Formula  Case  Theory  Remark  (0/-1) charge transition level above the VBM of 4H-SiC [eV]  (0/-1) level below EC of 4H-SiC [eV]  E(0/-1) − EV, with EV of amorphous SiO2 [eV]  Trap depth below the conduction band of amorphous SiO2, 0/-1 transition [eV]  (-1/-2) charge transition level above the VBM of 4H-SiC [eV]  (-1/-2) level below EC of 4H-SiC [eV]
interstitial C near the interface of SiO2 on 4H-SiC(11-20)  0.7 Å into the 4H-SiC from interface 2, bonded to 1 C + 3 Si at charge +2, bonded to 1 C + 3 Si at charge -2  HSE06  one site in one model; a metastable level; includes a wider rearrangement of the stack; the defect moves or rebonds away from this site; not converged with the cell's size; this method missed its lab check  2.93  0.21  5.04  2.44  2.06  1.07